First-principles data

| Crystal | Space group | System | Theory | Remark | Result |
|---|---|---|---|---|---|
| trigonal PoSbBr | P3m1 | Sc(Po), substituted fraction x = 1/9 | r2SCAN+D3(BJ) | - | ⟨dNN⟩ (dopant site, 3-fold coordination) 2.575 Å; per-atom volume change ΔV/V0 -0.278 % |
| V5S8 | C2/m | Ga substituting for S (site 2 of 3), 3.12% Ga | PBEsol | doubtful: a label or description may not fit the structure that was computed | ⟨dNN⟩ (dopant site, 3-fold coordination) 2.710 Å |